First-principles data

At the DFT-PBEsol level, the CsCl-type LiPb(110) surface (12.4 Å thick) shows a mean distance to the nearest neighbour of 3.021 Å, a distance between the film's outermost nuclei of 10.06 Å and a shortest distance between two atoms of 3.001 Å.